When the band of the symmetric Si-C stretch of CH3 bonded to Si (mixed with the symmetric Si-O stretch of O bonded to two Si; one mode per cell) at the reacting site before the step O-SiMe3* + Al2Me6 → O-Al2Me5* + SiMe4 (earlier: SiMe3(NMe2) binds at O-H and loses NMe2 as HNMe2) on α-cristobalite SiO2(101) with 4.9 single silanols per nm² (1.6 nm² cell) is calculated with rev-vdW-DF2 (remark: such values missed their lab check in r2SCAN+rVV10; less sure, as it couples to atoms that were held), the band position (harmonic approximation) is 579 1/cm.